Computed values

HSE06 hybrid DFT predicts that RbCoBr3 (P63/mmc) has a calculated band gap of 3.7 eV. HSE06 hybrid DFT gives tetragonal AcPaMo₂O₈ (actinium protactinium molybdenum oxide) (I4̄, No. 82) a calculated band gap of 1.9 eV. HSE06 hybrid DFT predicts that hexagonal SrMn₃As₃ (strontium manganese arsenide) (P6₃/m, No. 176) has a calculated band gap of 0.0 eV. r2SCAN meta-GGA gives orthorhombic Sc-Au-In compound ScAu₄In (Cmmm, No. 65) a calculated band gap of 0.0 eV. r2SCAN meta-GGA gives rhombohedral LiTl₄AcO₈ (lithium thallium actinium oxide) (R3m, No. 160) a calculated band gap of 0.0 eV. r2SCAN meta-GGA predicts that orthorhombic Nb₂TaO₇F (Cmmm, No. 65) has a calculated band gap of 2.3 eV. GW (G0W0@r2SCAN) gives rhombohedral NaSr₃TaO₆ (sodium strontium tantalum oxide) (R3̄c, No. 167) a calculated band gap of 6.2 eV. HSE06 hybrid DFT predicts that monoclinic Bi₄MnS₇ (bismuth manganese sulfide) (C2/m, No. 12) has a calculated band gap of 1.6 eV. HSE06 hybrid DFT gives orthorhombic Ca-Ir-In-Sn compound CaIrInSn (Amm2, No. 38) a calculated band gap of 0.0 eV. HSE06 hybrid DFT gives orthorhombic PbKPS₄ (Pnma, No. 62) a calculated band gap of 3.2 eV. r2SCAN+rVV10 gives rock-salt DySb (remark: 4f levels left out) a calculated band gap of 0.0 eV. HSE06 hybrid DFT gives CuAuTe2Se2 (P2/c) a calculated band gap of 0.2 eV. HSE06 hybrid DFT gives monoclinic ZrSrSi₂O₇ (C2, No. 5) a calculated band gap of 6.5 eV. HSE06 hybrid DFT predicts that tetragonal Hf-Pd-Ga-Bi compound Hf₂Pd₂GaBi (I4̄2d, No. 122) has a calculated band gap of 0.5 eV. HSE06 hybrid DFT predicts that C12H8Cl2CuN4 (P21/c) has a calculated band gap of 3.4 eV. HSE06 hybrid DFT gives triclinic C₁₆H₁₂N₂O₄PbS (P1̄, No. 2) a calculated band gap of 3.1 eV. HSE06 hybrid DFT predicts that orthorhombic NaH₂F₃ (Pnma, No. 62) has a calculated band gap of 9.7 eV. HSE06 hybrid DFT predicts that monoclinic Ce₂UPu₃P₆ (cerium uranium plutonium phosphide) (C2/m, No. 12) has a calculated band gap of 0.0 eV. r2SCAN meta-GGA predicts that orthorhombic Zr₂RhB₆ (zirconium rhodium boride) (Pbam, No. 55) has a calculated band gap of 0.0 eV. HSE06 hybrid DFT gives rhombohedral Fe₃O₈ (R3̄m, No. 166) a calculated band gap of 0.0 eV. r2SCAN meta-GGA gives tetragonal SnIrNiLaP (P4/nmm, No. 129) a calculated band gap of 0.0 eV. HSE06 hybrid DFT predicts that tetragonal Ca₂FeO₄ (calcium iron oxide) (I4/mmm, No. 139) has a calculated band gap of 0.0 eV. HSE06 hybrid DFT predicts that rhombohedral FrBa₂Zn₂F₉ (francium barium zinc fluoride) (R3m, No. 160) has a calculated band gap of 7.2 eV. HSE06 hybrid DFT predicts that KVSbI6 (P312) has a calculated band gap of 2.7 eV.